[r2SCAN+rVV10] SbTe₂Se₆ in #2: modulus of rigidity = 6 GPa, elastic modulus = 15 GPa